{"compound": "(11-20) RbLaS₂ surface", "space_group": "R-3m, rhombohedral", "system": "8.5 Å thick", "method": "HSE06", "ionization energy [eV]": 4.95}